Calculated properties

rev-vdW-DF2 run on Sn₄SSe₃ (Pm) finished: CBM effective mass = 0.18 m0
vdW-DF-C09 run on CsRbH₂ (P4/mmm) finished: CBM effective mass = 0.38 m0
DFT (PBEsol) run on ZnCdIn4Se8 (C2), +1% uniaxial strain along [001] finished: CBM effective mass = 0.10 m0
DFT (PBEsol) run on antifluorite Na₂Se (Fm-3m) finished: CBM effective mass = 0.23 m0
DFT (PBEsol) run on Sc₂InGa₃N₆ (Pm), -0.75% biaxial strain parallel to (010) finished: CBM effective mass = 0.22 m0
DFT (PBEsol) run on Cu₂CdSiSe₄ (I-4), +1.5% uniaxial deformation along [001] finished: CBM effective mass = 0.06 m0
DFT-LDA run on InGa3O6 (R3), +1% biaxial strain in the (0001) plane finished: CBM effective mass = 0.21 m0
GLLB-SC run on Pb₃HfZrTiO₉ (P3m1), +2% biaxial strain parallel to (0001) finished: CBM effective mass = 0.61 m0
revTPSS run on ZrSi3O8 (C2/m) finished: CBM effective mass = 1.17 m0
PBE+D3(BJ) run on CdSe₅ (Pmn2₁) finished: CBM effective mass = 0.71 m0
DFT (PBEsol) run on Sc2InN3 (P-3m1), -1% biaxial strain in the (10-10) plane (remark: doubtful) finished: CBM effective mass = 0.51 m0
AM05 run on BiAlO3 (R3m), +1.5% uniaxial strain along [11-20], other dimensions held (remark: doubtful) finished: CBM effective mass = 0.32 m0
DFT (PBE) run on WMoSe₃Te, nanosheet, uniaxial ΔL/L_0 = +0.75% along the in-plane direction orthogonal to a shortest lattice vector finished: CBM effective mass = 0.48 m0
DFT (r2SCAN) run on Ge₄S₂SeTe (Pm) finished: CBM effective mass = 0.32 m0
DFT (PBE) run on AgGaSeTe (Cc), -2.4% biaxial strain parallel to (001) finished: CBM effective mass = 0.05 m0
DFT (r2SCAN) run on matlockite-type SrFCl (P4/nmm) finished: CBM effective mass = 0.55 m0